DFT results

Compound & System & Functional & Remark & Effective correlation energy U for defect charge q = 0 [eV] \\
\hline
interstitial carbon near the interface of nitridated SiO$_{2}$ on 4H-polytype SiC(11$\bar{2}$0) & depth 0.1 Å in a-SiO$_{2}$ from interface 2, q = +2: 1 H, 1 N and 1 Si neighbours, q = -2: 1 O and 2 Si neighbours & HSE & one site in one model; includes a wider rearrangement of the stack; its rebonding leaves an atom further out short of a bond; the defect moves or rebonds away from this site; this method missed its lab check & 3.72 \\